A surface Ru atom (bonded to 9 Ru, and to Hf and Br of the adsorbate; level with the adsorbate-free surface's top heavy atom; one of 4 alike) beside intact adsorbed HfBr4 on pristine ruthenium (0001) substrate (coverage 0.99 per nm²) was studied in r2SCAN+rVV10, where its length of the shortest ruthenium–ruthenium bond equals 2.59 Å, its largest bond length d(Ru–Ru) equals 2.84 Å, its Ru–Hf bond length to the adsorbate equals 2.54 Å and its Ru–Br bond length to the adsorbate equals 2.66 Å.